amorphous HfO2 on amorphous InGaZn4O7, Zn atom (bonded to 3 O at 1.86 to 1.91 Å; 2.9 Å from the defect's centre; 5.9 Å into the amorphous InGaZn4O7 from the interface) at an O vacancy (charge +2; 5.5 Å into the amorphous InGaZn4O7 from the interface) in a stack / HSE (remark: one small model of the interface; includes a wider rearrangement of the stack) / IAO-derived net atomic charge q(Zn) in the ground state 1.49 e